DFT results

| Compound | Space group | Functional | Computed energy band gap [eV] |
|---|---|---|---|
| CaLaNi2As2 | P-3m1 | MS1 | 0.00 |